Simulation summary

When the (010) ordered Rb₀.₅K₀.₅Au surface (Amm2, orthorhombic) (film thickness 9.3 Å) is calculated with DFT (r2SCAN) (remark: doubtful: the cells may differ in a second way, such as a distortion that only some of them made, so their differences needn't come from the stated change), the surface energy σ is 0.37 J/m2. When the (110) RuIrO₄ surface (I4₁md, tetragonal) (film thickness 6.7 Å) is calculated with DFT-LDA, the calculated E_g is 0.00 eV. When a neutral Cu vacancy in Sc2IrCu (Fm-3m) (32-atom cell) is calculated with vdW-DF3-opt2, the density of states within about 0.4 eV of the Fermi energy is 0.631 states/eV per atom. When a (100)-oriented slab of MgSnN₂ (magnesium tin nitride) (~9 Å slab cut parallel to {10-10} of the hexagonal parent structure, with Ge occupying the outermost Sn sites) is calculated with hybrid DFT (HSE06), the EA is 3.76 eV. We ran DFT-LDA on a neutral Nb vacancy (next to 3 Nb and 5 Ru) in Nb2Ru (P-3m1) (54-atom cell, Ru-rich) (remark: doubtful: it includes the strain energy of another functional's geometry) and found that its defect formation energy is 3.17 eV. We ran SOGGA on the (110) MgAg₂Cu surface (Fm3̄m, cubic) (film thickness 8.9 Å) and found that its density of states within about 0.2 eV of the Fermi energy is 0.405 states/eV per atom. We ran PBEsol+DMFT on W₃VS₄Se₄ (P3m1, trigonal) and found that its highest long-lived on-site d-electron moment in the paramagnetic (PM) phase is 0.528 Bohr magnetons and its instantaneous d-shell moment (maximum over sites) is 1.848 Bohr magnetons. We ran r2SCAN+D3(BJ) on the (010) Sc₃Cu surface (Immm, orthorhombic) (film thickness 9.5 Å) and found that its calculated E_g is 0.00 eV. When Mo₃B₂ (P4/mbm, tetragonal) is calculated with r2SCAN-L, the density of states within about 0.4 eV of the Fermi energy is 0.516 states/eV per atom. We ran r2SCAN+SOC on the (112̄0) LaPd₂Ga surface (R3̄m, rhombohedral) (film thickness 8.8 Å) and found that its density of states within about 0.2 eV of the Fermi energy is 0.642 states/eV per atom. We ran SCAN on Cu2AgInTiSe4 (P-42m) and found that its E_form is -0.51 eV per atom. When the (100) LaAuGaAl₂ surface (Imm2, orthorhombic) (film thickness 8.6 Å) is calculated with DFT-LDA, the WF is 4.20 eV. We ran DFT (PBEsol) on TiAuAl (P6̄m2, hexagonal) and found that its volume per atom is 16.2 Å³/atom. We ran DFT (r2SCAN) on Mn substituting for Ti (Mn_Ti) (site 2 of 2) in La₄Ti₃O₁₂ (R3̄, rhombohedral) (1-in-6 replacement) and found that its substitution energy is 4.09 eV. We ran r2SCAN+rVV10 on a neutral Ta-site vacancy (V_Ta) in TaOCl₂Br (C2/m, monoclinic) (30-atom simulation cell) and found that its net spin magnetisation per cell is 1 Bohr magnetons and its maximum local spin moment is 0.188 Bohr magnetons. When the (112̄0) O3-type sodium titanium disulfide surface (film thickness 6.9 Å) is calculated with hybrid DFT (HSE06) (remark: doubtful: it includes the strain energy of another functional's geometry), the surface energy σ is 0.51 J/m2.